Calculated properties

An In atom (bonded to 5 O; 3.81 Å from the defect) at an O vacancy holding two H (charge 0; as two H on metals; the missing O was bonded to 2 In and 1 Zn; nearest metals In at 2.1 Å, In at 2.5 Å, Zn at 2.5 Å, Zn at 2.6 Å and Zn at 3.7 Å) in amorphous InGaZnO4 of low density (4.75 g/cm³) was studied in LAK on r²SCAN geometries (remark: such values missed their lab check, which had only other elements; a learned potential made the glass), where its ¹¹⁵In quadrupolar coupling constant C_Q equals 222 MHz.